| crystal | symmetry | method | magnetization M [Bohr magnetons per atom] |
|---|---|---|---|
| F35MoNa6Nb5O | P1 | optB86b-vdW | 0.00 |